First-principles data

* LiBa₂Fe₂N₃ (C2/c, monoclinic): DFT (r2SCAN) largest sphere-integrated spin magnetic moment 2.48 Bohr magnetons, ΔE (lowest non-altermagnetic order minus lowest altermagnetic order) -333 meV per magnetic atom
* V₂ZnAl (P4/mmm, tetragonal): DFT (r2SCAN) largest sphere-integrated spin magnetic moment 1.67 Bohr magnetons
* LaMn₂GeP (I4mm, tetragonal): DFT (r2SCAN) largest sphere-integrated spin magnetic moment 3.55 Bohr magnetons, ΔE (lowest non-altermagnetic order minus lowest altermagnetic order) -29 meV per magnetic atom
* NiSO4 (Pnma): r2SCAN+U largest sphere-integrated spin magnetic moment 1.72 Bohr magnetons, average spin splitting in the highest 1 eV of occupied states 0.026 eV, average spin splitting in the lowest 1 eV of unoccupied states 0.004 eV, ΔE (lowest non-altermagnetic order minus lowest altermagnetic order) 1.1 meV per magnetic atom; vs experimental value: NiSO4 (CrVO4 type, Cmcm): ordered moment 2.1 μB (for Ni, neutron diffraction)